When the point defect Co_{Zn} in zinc-blende ZnS (space group F-43m) (Co doping level: 25%) is calculated with r2SCAN+rVV10, the total spin moment ms of the cell is 3 Bohr magnetons and the maximum local spin moment is 2.418 Bohr magnetons. When the point defect Ni_{Al} in chalcopyrite silver thioaluminate (sublattice concentration 1/10) is calculated with r2SCAN meta-GGA, the a-axis lattice constant is 5.711 Å, the unit-cell edge length c is 10.36 Å, the average distance from the dopant site to its 4 nearest neighbors is 2.226 Å and the change in average atomic volume is -0.572 %. We ran DFT (PBEsol) on a (110)-oriented orthorhombic Ti3IrO surface (space group Cmcm) (t_film = 11.4 Å) (remark: doubtful: the cells may differ in a second way, such as a distortion that only some of them made, so their differences needn't come from the stated change) and found that its surface energy is 2.31 J/m2. We ran SOGGA11 on the point defect v_{Br}^0 in cubic Cs2NaAsBr6 (space group Fm-3m) (supercell of 30 atoms) and found that its total spin moment ms of the cell is 1 Bohr magnetons and its maximum local spin moment is 0.324 Bohr magnetons. We ran HSE06 hybrid DFT on tetragonal HfZrMoZn (space group P4mm) and found that its electronic DOS in a window of about ±0.4 eV centered on the Fermi energy is 0.708 states/eV per atom. When a (100)-oriented orthorhombic WCrB surface (space group Immm) (t_film = 9.1 Å) is calculated with optB86b-vdW, the electronic DOS in a window of about ±0.2 eV centered on the Fermi energy is 0.692 states/eV per atom. When trigonal ThSnI6 (space group P-31c) is calculated with r2SCAN meta-GGA, the calculated widest gap in the density of states around EF is 2.168 eV and the calculated energy gap between occupied and unoccupied states is 2.168 eV. When tetragonal gallium monoarsenide (space group P4_2/mnm) is calculated with DFT-LDA, the formation enthalpy is -0.23 eV atom⁻¹. When GaAs (zincblende, F-43m) is measured, the formation enthalpy is -0.383 eV/atom. When a (100)-oriented tetragonal Sr2MgZnBi4 surface (space group I-4m2) (t_film = 9.1 Å) is calculated with DFT (PBEsol), the work function φ is 3.71 eV. When monoclinic Ag4C4N4Te3S (space group Pm) is calculated with r2SCAN meta-GGA, the electron effective mass m* is 0.73 mₑ. When a (110)-oriented tetragonal VW surface (space group P4/nmm) (t_film = 8.7 Å) is calculated with r2SCAN+SOC (remark: doubtful: it includes the strain energy of another functional's geometry), the surface energy is 3.12 J/m2. We ran PBEsol+DMFT on the point defect v_{Rh}^0 in delafossite RhPdO2 (supercell of 28 atoms) and found that its largest lasting magnetic moment of any d shell in the paramagnetic regime is 0.224 Bohr magnetons and its highest instantaneous on-site magnetic moment of the d electrons is 1.205 Bohr magnetons. When tetragonal TiCoPtGa (space group I-4m2) is calculated with DFT-LDA (remark: doubtful: it includes the strain energy of another functional's geometry), the formation enthalpy is -0.72 eV atom⁻¹. When Mg3Zn18S9P2Te10 (space group Cm) (far pair) is calculated with r2SCAN meta-GGA, the a-axis lattice constant is 18.12 Å, the lattice parameter b is 11.91 Å, the unit-cell edge length c is 10.12 Å and the minimum P–P separation is 6.975 Å. When the point defect Bi_{Te} (site 4 of 4) in rhombohedral HgZn3Te4 (space group R3m) (sublattice concentration 1/16) is calculated with r2SCAN meta-GGA, the a-axis lattice constant is 4.390 Å, the unit-cell edge length c is 43.58 Å, the average distance from the dopant site to its 4 nearest neighbors is 2.672 Å and the change in average atomic volume is 0.294 %. When the point defect Ta_{Ti} in monoclinic TiPt7 (space group C2/m) (sublattice concentration 1/4) is calculated with SOGGA11 (remark: doubtful: it includes the strain energy of another functional's geometry), the substitutional energy is 0.43 eV.